Calculated properties

| compound | space group | system | theory | remark | result |
|---|---|---|---|---|---|
| an O dangling bond (backed by three Hf) near the interface of amorphous HfO2 on monolayer MoS2 | - | 1.5 Å into the amorphous HfO2 from interface 2 | TASK | one site in one model; the defect moves or rebonds away from this site; the same calculation in HSE06 missed its lab check | thermodynamic charge transition level ε(+1/-1) relative to the valence band maximum of monolayer MoS<sub>2</sub> 0.24 eV |
| β-Si3N4 | P63/m | Be on Si's site, charge -2 | r²SCAN | - | Be self-force constant along the softest principal axis 11.6 eV/Å²; on-site IFC of Be (intermediate axis) 12.8 eV/Å²; on-site spring constant k<sub>max</sub> of beryllium in the direction of greatest stiffness 13.5 eV/Å² |
| t-phase ZrO<sub>2</sub> (P42/nmc) doped with 6.25% Sc (cation-site basis) and 3.12% F (anion-site basis) | - | stress-free, one quasi-random Zr30Sc2O62F2 cell | r2SCAN+rVV10 | - | average transverse effective charge Z*<sub>T</sub> of Sc 4.00 e; average transverse effective charge Z*<sub>T</sub> of Zr 5.41 e; average transverse effective charge Z*<sub>T</sub> of O -2.70 e; average transverse effective charge Z*<sub>T</sub> of F -1.60 e |
| aqueous conversion of [Ga(C2HO4)(H2O)5]²⁺ (octahedral, singlet, ligand bound by 1 carboxyl O, protonated at carboxyl O) to [Ga(C2HO4)(H2O)4]²⁺ (octahedral, singlet, ligand bound by 2 carboxyl O, protonated at carboxyl O) | - | balanced by liquid water; ligand, in any protonation state: oxalate | LC-ωPBE-D3(BJ)/SMD//B3LYP-D4 with no outer waters | not checked against measurements | standard-state Gibbs free energy change (25 °C) -3.3 kJ/mol |
| 2×1-reconstructed clean Ge(001) | - | reaction C2H2(g) → C2H2* (addition to dangling bonds; one C atom bonds to each site) at neighbouring atoms of two dimers in one row (bare Ge and bare Ge), 2.56 nm² cell | HSE06-D3(BJ)//r2SCAN+rVV10 | not checked against measurements | adsorption energy before reaction, E(adsorbed) − E(separated) -0.55 eV; reaction energy relative to the separated reactants -0.16 eV |
| symmetric Σ17 (410) tilt boundary about [001] in rock-salt-structured TaC | - | - | r²SCAN | not checked against measurements | interfacial work of separation 1.99 J m⁻² |
| dissociation of adsorbed Al(N(CH<sub>3</sub>)<sub>2</sub>)3F into adsorbed Al(N(CH<sub>3</sub>)<sub>2</sub>)3 and F on Al-terminated RuAl(100) | - | - | rev-vdW-DF2 | this method puts whole depositions too far uphill | ΔE<sub>rxn</sub> (species adsorbed separately) 0.24 eV |
| Zr<sub>5</sub>GaSn<sub>3</sub> | P6<sub>3</sub>/mcm | r2SCAN structure | r2SCAN + Boltzmann transport with a constant relaxation time | this method missed its lab check on Hall coefficients for a constant mean free path; the mean Hall coefficient's sign depends on the scattering that is assumed; may not be converged; so anisotropic that a polycrystal's value can lie far from the mean | low-field ordinary Hall constant at 295 K for a field applied along the a direction (positive if hole-like) 0.069 ×10⁻¹⁰ m³/C; ordinary weak-field Hall coefficient at 295 K with the field along the c axis (negative for electron-like carriers) 4.01 ×10⁻¹⁰ m³/C; ordinary R<sub>H</sub> at 295 K (low-field limit, directional average, negative if electron-like) 1.38 ×10⁻¹⁰ m³/C |
| grain boundary diffusion of Ge along the Σ5 (310)[001] symmetric tilt grain boundary in fcc Cu | - | - | r²SCAN | this method missed its lab check | energy penalty for substitutional occupancy by Ge relative to its most stable state there 0.00 eV; excess energy of the Ge_Cu–V_Cu defect complex over the most favorable Ge state there 0.55 eV; E(Ge interstitial or interstitialcy) − E(most stable Ge state there) 0.33 eV |
| clean m-HfO<sub>2</sub>(-111) | - | F atom (in C5HF6O2; bonded to C; F-C 1.33 Å; one of 2 alike) of reacted hexafluoroacetylacetone (enol) (split into C5HF6O2 (on Hf) and H (on O)), coverage 0.76 per nm² | HSE06 ΔSCF on r2SCAN+rVV10 geometries | its lab check passed, but had no case like this; other products may be lower | F 1s binding energy (referenced to the vacuum level of the adsorbate-free surface, calibrated to one measured line) 694.10 eV |
| isolated Cu adatom on strained Ru(0001) (in-plane ε<sub>xx</sub> = ε<sub>yy</sub> = −1.5%) | - | - | transition-state theory on RPBE with r2SCAN+rVV10's prefactor | not checked against measurements; only a scale, as the barrier is under 3 kT | hopping rate per path in the easiest direction at 100 °C 1.1e+11 s⁻¹; hopping rate per path in the easiest direction at 250 °C 2.4e+11 s⁻¹; hopping rate per path in the easiest direction at 400 °C 3.9e+11 s⁻¹ |
| bridged organosilica glass (SiCOH) with 25% CH<sub>2</sub> and 75% O bridges (simulated as Si<sub>32</sub>C<sub>16</sub>O<sub>48</sub>H<sub>32</sub>) | - | reaction Si-O + HCl → Si-Cl + H-O of one molecule with one Si-O bond, lowest found in a search over such bonds | PBE0-D3(BJ) on r2SCAN+rVV10 geometries | the same calculation in r2SCAN+rVV10 missed its lab check on reaction energies; the glass is a bond-switching model | product-state energy with the free molecule plus empty glass as the zero of energy (negative = more stable) 0.00 eV |
| amorphous SiO2 with 4.1 OH per nm² | - | reaction O-H* + WF6 → O-WF5* + HF at a full inhibitor layer of acetic acid (bound by AcOH + OH* → C2H3O2* + H2O; 3.4 per nm²), 1.45 nm² cell | r2SCAN+rVV10 | not checked against measurements; one patch of a glass that a learned potential made; the slab has a lower form | E<sub>TS</sub> relative to the separated reactants 1.42 eV; E<sub>a</sub> from the adsorbed state 1.88 eV; shift of the transition-state energy by the inhibitor, inhibited less uninhibited surface, each at its best site 1.47 eV; adsorbed-product state energy with respect to the isolated reactants 0.57 eV; reaction energy to the fully separated products, referenced to the separated reactants 0.91 eV |
| reaction MoCpN(CO)2* → MoCpN(CO)* + CO* on Mo(110) | - | - | rev-vdW-DF2 | this method missed its lab check | forward activation barrier from the adsorbed reactant 1.05 eV |
| hydrogen interstitial defect in a-Ga-Zn-O, Ga/Zn = 2/1 | - | 168-atom sample no. 1, Fermi level at the conduction band minimum, against ½H2 | HISS | a learned potential made the glass; not checked against measurements; includes a lasting rearrangement of the glass | lowest formation energy over all sites for a hydroxyl next to two trapped electrons at charge -1 -0.47 eV |
| one S atom on freestanding O-doped porous graphene (one C₆ ring removed, O substituting for the 6 rim atoms) | - | where it lands | r2SCAN+rVV10 | - | distance from the centre plane of the sheet 1.91 angstrom; q<sub>Bader</sub>(S) -0.08 e; magnetic moment in the PAW sphere of S 0.00 μB; minimum interatomic distance d<sub>min</sub> between guest sulfur and the sheet's carbon 1.86 angstrom; maximum displacement of the membrane atoms 0.34 angstrom; total spin moment M<sub>s</sub> 0.00 Bohr magnetons |